DFT results

Q: What does r2SCAN on HSE06 geometries give for a vacant silicon site (VSi) in 3C-SiC (space group F-43m) (3C polytype, charge +1, spin 1/2, about C2v symmetry, nucleus: C with 4 Si at 1.89 to 1.90 Å, 2.94 Å from the atom with the most spin, mean of 4 alike) (remark: a lower, rearranged state exists; the state is in doubt; may be spin-contaminated)?
A: The integrated spin magnetization in the atom's Voronoi volume is 0.041 electrons.

Task: estimate the HSE06 hybrid DFT result for an O vacancy (charge +1; the missing O was bonded to 4 Ga; nearest metals Ga at 1.9 Å, Ga at 2.1 Å, Ga at 2.4 Å, Ga at 2.4 Å and Ga at 3.2 Å) in amorphous In-Ga oxide (In:Ga = 1:5) (remark: not checked against measurements; a learned potential made the glass).
Answer: Eq − ½(E_(q−1) + E_(q+1)) (> 0: charge state q never stable) 0.91 eV

Task: estimate the ωB97X-D3(BJ) result for the oxidative addition (OA) of gaseous HI to gaseous Ir(acac)(CO) giving gaseous IrH(acac)I(CO) (acac: acetylacetonate).
Answer: Hirshfeld charge on Ir in the product 0.23 e

Q: What does r2SCAN+rVV10 give for a 2-atom Ta cluster on Ru(0001), with a full layer of H in fcc hollows (lowest form found, including any reaction with the surface) (remark: it reacts with the surface, and a lower structure may well be missing)?
A: The shortest intracluster Ta–Ta distance is 2.78 Å, the d_min(H_surf) is 1.93 Å, the net Bader charge of the cluster is 2.82 e, the Hirshfeld-partitioned net spin moment on the supported cluster is 0.0 μ_B and the cluster adhesion energy referenced to the unrelaxed gas-phase cluster in its supported shape (positive means bound) is 12.22 eV.

Q: What does HSE06 ΔSCF on r2SCAN+rVV10 geometries give for a Cl atom (bonded to Ta; Cl-Ta 2.26 Å) of intact adsorbed TaCl5 on α-cristobalite SiO2(101) with OSiMe3 and OH coverages of 2.4 and 2.4 nm⁻² (coverage 0.61 per nm²) (remark: its lab check passed, but had no case like this; one of several forms of this termination)?
A: The binding energy Eb of the chlorine 2p3/2 level with respect to the vacuum level of the surface without adsorbates (calibrated to one measured line) is 204.70 eV.

Task: estimate the LAK on r2SCAN geometries result for an In atom (bonded to 6 O; 3.40 Å from the defect) at interstitial H (charge -1; as H on metal; nearest metals Ga at 1.6 Å, Ga at 2.6 Å, In at 2.7 Å, Zn at 2.9 Å and Ga at 3.0 Å) in amorphous InGaZnO4 (remark: such values missed their lab check, which had only other elements; a learned potential made the glass; usually not the lowest form at this charge; the sign means little, as η is near 1).
Answer: ¹¹⁵In nuclear quadrupole coupling constant (C_Q) 136 MHz

Task: estimate the r2SCAN ΔSCF on r2SCAN+rVV10 geometries result for a surface Ir atom (bonded to 9 Ir, and to C of the adsorbate; 0.2 Å above the adsorbate-free surface's top heavy atom) beside intact adsorbed MgCp2 on pristine iridium (111) substrate (coverage 0.98 per nm²) (remark: its lab check passed, but had no case like this; partly dissociated, with a bond stretched by over 18%).
Answer: Ir 4f7/2 binding energy (referenced to the Fermi level, calibrated to one measured line) 60.51 eV, ΔEB(Ir 4f7/2) relative to the substrate line -0.30 eV, Ir 4f7/2 initial-state shift vs. the substrate line -0.40 eV and final-state contribution to the Ir 4f7/2 core-level shift relative to the substrate peak 0.10 eV

Q: What does HISS give for an O vacancy with added H near the interface of amorphous HfO2 on amorphous SiO2 (1.2 Å into the amorphous HfO2 from interface 1) (remark: one site in one model; includes a wider rearrangement of the stack; its rebonding leaves an atom further out short of a bond; its depth differs with its charge; not checked against measurements)?
A: The E_bind of H (isolated-atom reference, positive = stable against loss of the atom), EF at the amorphous HfO2 CBM is 3.85 eV.

Task: estimate the ωB97M-V//PBE0-D3(BJ) result for the gas-phase reaction AuMe3(PMe3) + HF → AuMe2F(PMe3) + CH4 (remark: not checked against measurements).
Answer: 298 K reaction enthalpy -64.8 kJ mol⁻¹, ΔrG (298 K, 1 bar) -65 kJ mol⁻¹, ΔrG (500 K, 1 bar) -65 kJ mol⁻¹ and ΔrG (700 K, 1 bar) -63 kJ mol⁻¹

Task: estimate the B2GP-PLYP-D3(BJ)//ωB97X-D3(BJ) result for dissociative electron attachment to gas-phase GeF4(THF) yielding F⁻ and GeF3(THF) (thf: tetrahydrofuran) (remark: not checked against measurements).
Answer: thermochemical threshold at 0 K 1.96 eV

Task: estimate the PBEsol on r2SCAN+rVV10 geometries result for the perovskite modification of BaCeO3 (stress-free, space group Pnma, pseudocubic axes a ≤ b ≤ c) (remark: this method missed its lab check).
Answer: high-frequency dielectric constant along a 5.41, b-axis optical permittivity 5.46 and optical permittivity ε∞ along c 5.46

Task: estimate the r2SCAN meta-GGA result for the oxygen–nitrogen complex (O_i–N_Si) in c-Si (charge -1, C1 symmetry, atom: the defect's N, with 3 Si as neighbours).
Answer: largest eigenvalue of the on-site force-constant matrix (all other atoms held fixed) 25.7 eV/Å², on-site IFC (intermediate axis, other atoms fixed) 20.1 eV/Å² and self-force constant along the softest principal axis with the rest of the lattice frozen 4.81 eV/Å²

Task: estimate the transition-state theory on rev-vdW-DF2//r2SCAN+rVV10 (no better than guessing on published processes) result for the initial uptake of Mo(CO)6 after the inhibitor (dimethylamino)trimethylsilane (100 Pa; a full layer wherever it stays) on pristine Mo(110) compared to a-SiO2 with a surface OH density of 4.1 per nm² (precursor at 10 Pa) (remark: this method missed its lab check on sticking probabilities; first steps on ideal surfaces, not a film's selectivity; one patch of a glass that a learned potential made; the slab has a lower form; this approach missed its lab check on selectivity; uptake on Mo(110) is rough; uptake on SiO2 is rough).
Answer: log10[uptake rate on Mo(110) / uptake rate on SiO2] at 150 °C 14.3 and log10[uptake rate on Mo(110) / uptake rate on SiO2] at 250 °C 11.3

Q: What does HSE06 hybrid DFT give for gold on the hafnium site (AuHf) in monoclinic HfO2 (space group P2_1/c) (in its lowest form at each charge) (remark: the supercell may bias an open shell's anisotropy; not checked against measurements)?
A: The strain derivative of the defect formation energy, dE_f/dε, for biaxial tension in the (001) plane, q = +2, EF at the VBM is 90 meV/% and the first derivative of the defect formation energy with respect to tensile strain, [100] uniaxial stress, q = +2, Fermi level pinned at the top of the valence band is 65 meV/%.

Task: estimate the ωB97M-V//ωB97X-D3(BJ) result for gaseous HfCl2Br2 (name: dibromodichlorohafnium).
Answer: Br 4p character of the orbital vacated on vertical ionization 93 %, Cl 3p character of the orbital vacated on vertical ionization 6 % and RMS radius of the orbital vacated by vertical ionization 2.4 Å

Task: estimate the HSE06 hybrid DFT result for epsilon-TaN (space group P-62m) (r2SCAN structure).
Answer: Sharvin conductance per unit area through the (0001) plane 0.162 ×10¹⁵ S/m², Sharvin conductance per unit area through the (10-10) plane 0.187 ×10¹⁵ S/m², Sharvin conductance per unit area through the (11-20) plane 0.195 ×10¹⁵ S/m² and Sharvin conductance per unit area through the (10-11) plane 0.188 ×10¹⁵ S/m²